DFT results

Within r²SCAN, Nb on W's site next to O on Se's site in 2H-WSe2 (P63/mmc) (2H polytype, at the measured lattice, charge -1, atom: W with 1 O at 2.06 Å and 5 Se at 2.52 to 2.54 Å, 2.1 Å from the defect) is found to have a QTAIM atomic charge of W in the ground state of 1.27 e and a W Bader charge variation ΔQ with respect to the perfect lattice of 0.17 e.

A W atom (bonded to O and 4 Cl, and to O of the surface) of intact adsorbed WOCl4 on (2×2)-O_fcc/Ir(111) at θ_O = 0.25 (adsorption density 0.98 nm⁻²) was studied in r2SCAN on r2SCAN+rVV10 geometries (remark: partly dissociated, with a bond stretched by over 18%; at best metastable, as a reacted form is lower; a bond of the surface opens), where its atoms-in-molecules (AIM) charge on W in the ground state equals 2.63 e, its net Bader charge of the core-ionized tungsten atom, core-hole charge included equals 2.30 e and its core-hole-induced increase in the adsorbate's Bader electron count (overestimates CT) equals 0.98.

an extra W atom in amorphous TiO2 (charge +6, mean over cells' lowest sites) was studied in r²SCAN (remark: a learned potential made the glass), where its Bader effective charge of W, positive for electron loss equals 3.10 e and its total magnetisation equals 0.0 μB.

Within r2SCAN on r2SCAN+rVV10 geometries, a surface W atom (bonded to H and 10 W; level with the adsorbate-free surface's top heavy atom; one of 2 alike) beside the adsorbed product of the step H2O → OH* + H* (H2O dissociates at a bond to H) on W(110) (clean surface) (adsorption density 0.88 nm⁻²) (remark: the product may have lower forms) is found to have an atoms-in-molecules (AIM) charge on W in the ground state of 0.12 e, a net Bader charge of the core-ionized tungsten atom, core-hole charge included of -0.46 e and a spread of the W 4f7/2 initial-state shifts across like atoms (highest minus lowest) of 0.12 eV.

Vacancy-mediated tungsten diffusion in cubic ruthenium monosilicide (Pm3̄m) (substituting for Ru, as a complex with a vacant Ru site) was studied in r²SCAN, where its Bader charge on W in the most stable configuration equals -0.01 e, its magnetic moment of W in the lowest-energy state equals 0 μB, its relaxation volume in the lowest-energy state equals -3.0 Å^3, its shortest W–Si interatomic distance in the most stable configuration equals 2.52 Å and its shortest W–Ru interatomic distance in the most stable configuration equals 2.97 Å.